r²SCAN+rVV10 gives Ti2Te2S (space group R-3m, rhombohedral) a shear modulus of 25 GPa and a Young's modulus of 63 GPa. DFT (r2SCAN) predicts that LiLa2O2(AsO4) (space group P-1) has a shear modulus of 46 GPa and a Young's modulus of 120 GPa. r²SCAN+U predicts that Lu3Cu6ScIn2O12 (space group C2/m, monoclinic) has a shear modulus of 39 GPa and a Young's modulus of 107 GPa. r²SCAN+rVV10 gives Ba3Ag2Si2Te8 (space group I-42d, tetragonal) a shear modulus of 14 GPa and a Young's modulus of 36 GPa. r²SCAN+rVV10 gives LuHfIrPtSb2 (space group R3m, rhombohedral) a shear modulus of 68 GPa and a Young's modulus of 177 GPa. DFT (r2SCAN) predicts that CsCuO (space group I4_1/amd, tetragonal) has a shear modulus of 6 GPa and a Young's modulus of 17 GPa. DFT (r2SCAN) predicts that Fe4Co8Ga3Si (space group R-3m, rhombohedral) has a shear modulus of 110 GPa and a Young's modulus of 281 GPa. DFT (r2SCAN) predicts that Re4Os2Ir (space group P63/mmc) has a shear modulus of 233 GPa and a Young's modulus of 585 GPa. r²SCAN+U gives Mg3WO6 (space group R3, rhombohedral) a shear modulus of 85 GPa and a Young's modulus of 216 GPa. DFT (r2SCAN) predicts that Zn3Si2O7 (space group C222_1, orthorhombic) has a shear modulus of 36 GPa and a Young's modulus of 96 GPa. DFT (r2SCAN) predicts that MnPdTe (space group Pnma, orthorhombic) has a shear modulus of 28 GPa and a Young's modulus of 74 GPa. r²SCAN+rVV10 predicts that CaPb4Se5 (space group I4/mmm, tetragonal) has a shear modulus of 30 GPa and a Young's modulus of 77 GPa.